Within r2SCAN ΔSCF, the Ti_Si–Ge_Si complex in β-silicon nitride (charge 0, atom: Ti with 4 N at 1.87 to 1.89 Å, part of the defect) (remark: such values missed their lab check, which had only other elements) is found to have a Ti 2p BE shift referenced to the titanium-on-silicon defect with charge 0 of -0.05 eV, an initial-state term of ΔEB(Ti 2p) (reference: Ti on the Si site, defect charge 0) of -0.06 eV and a final-state contribution to the Ti 2p core-level shift relative to Ti on the Si site in charge state 0 of 0.01 eV.